Computed values

DFT (PBEsol) predicts that AgCs$_2$I in P4/mmm has a formation energy of -0.8 eV atom⁻¹.

DFT (LDA) predicts that In$_5$YO$_9$ in Cm (remark: doubtful: it includes the strain energy of another functional's geometry) has an excess enthalpy over a mechanical mixture of C2/m Y$_2$O$_3$ and C2/m In$_2$O$_3$ of 0.527 meV/atom.